r2SCAN ΔSCF on r2SCAN+rVV10 geometries predicts that an O atom (in C2CoNO3; bonded to C; one of 2 alike) of the adsorbed product of the step Co(CO)3(NO) → Co(CO)2(NO)* + CO on hydroxylated monoclinic HfO2(-111), with 2.3 terminal OH and 2.3 bridging OH per nm² (coverage 0.76 per nm²) (remark: not checked against measurements; the product may have lower forms) has an initial-state part of the O 1s shift (relative to O bonded to C in gaseous Co(CO)3(NO)) of -0.59 eV.
PBEsol ΔSCF on HSE06 geometries predicts that an O atom (bonded to 1 H at 0.98 Å, 1 Zn at 1.96 Å and 1 Ga at 1.99 Å; bonded to the added H; 1.7 Å into the amorphous InGaZnO4 from the interface) at Cu on Ga's site with added H (charge 0; spin moment 1 μB; 1.5 Å into the amorphous InGaZnO4 from the interface) in a stack of amorphous Al2O3 on amorphous InGaZnO4 (remark: atoms' shifts narrowly missed their lab check; one small model of the interface; includes a wider rearrangement of the stack) has an initial-state part of the O 1s shift (relative to the mean line inside the amorphous InGaZnO4 without the defect) of 0.50 eV and a final-state (screening) part of the O 1s shift (relative to the mean line inside the amorphous InGaZnO4 without the defect) of 0.90 eV.
r2SCAN ΔSCF on r2SCAN+rVV10 geometries gives a surface O atom (bonded to H and 2 La, and to Al of the adsorbate; 0.2 Å above the adsorbate-free surface's top heavy atom) beside the adsorbed product of the step O-H* + AlCl3 → O-AlCl2* + HCl on hydroxylated hexagonal La2O3(0001), with 10.0 OH per nm² (coverage 0.83 per nm²) (remark: its lab check passed, but had no case like this; one of several forms of this termination; the surface is metastable, as it has a lower form; the substrate's O line converged slowly; the product may have lower forms) an initial-state part of the O 1s shift (relative to the substrate's own line) of 2.02 eV.
PBEsol ΔSCF on HSE06 geometries gives an O atom (bonded to 4 Hf at 2.14 to 2.31 Å; 2.3 Å from the defect's centre; 5.2 Å into the monoclinic HfO2 from the interface) at an O vacancy (charge +1; spin moment 1 μB; 5.9 Å into the monoclinic HfO2 from the interface) in a stack of monoclinic-phase (001) HfO$_{2}$ on top of a-SiO$_{2}$ (remark: atoms' shifts narrowly missed their lab check; one small model of the interface) an initial-state part of the O 1s shift (relative to the same atom without the defect) of 0.53 eV and a final-state (screening) part of the O 1s shift (relative to the same atom without the defect) of -0.12 eV.
r2SCAN ΔSCF on r2SCAN+rVV10 geometries gives an O atom (in O3; bonded to 2 O) of reacted O3 (turned into CH3O3 (with CH3 from the slab, on Si)) on TMS-silylated amorphous SiO$_{2}$ with 2.1 O-SiMe3 and 2.1 OH per nm² (coverage = 0.69/nm2) (remark: its lab check passed, but had no case like this; one small patch, and a learned potential made the glass; the surface is metastable, as it has a lower form; other products may be lower) an initial-state part of the O 1s shift (relative to the substrate's own line) of 2.44 eV.